crystal & symmetry & case & method & energy of cleavage [J/m²] \\
\hline
NbSnS2Se2 & P2/m & sheet, 1 layer & DFT-LDA & 0.3 \\